| Formula | Functional | Remark | Thermal conductivity (Allen-Feldman, 600 K) [W/(m K)] |
|---|---|---|---|
| amorphous Ge38Ga30Te32 | r2SCAN+rVV10 | a learned potential made the glass; this method failed its lab check; its conductivities tend to be low | 0.228 |